Al7BN8 in Cm, Re on B's site, an ordered alloy
functional: hybrid DFT (HSE06)
distance from the Re atom to its nearest neighbour, N (charge +4): 1.81 Å
displacement of the Re atom from the lattice site (charge +4): 0.12 Å
distance from the Re atom to its nearest neighbour, N (charge +3): 1.84 Å
displacement of the Re atom from the lattice site (charge +3): 0.17 Å
distance from the Re atom to its nearest neighbour, N (charge +2): 1.91 Å
displacement of the Re atom from the lattice site (charge +2): 0.25 Å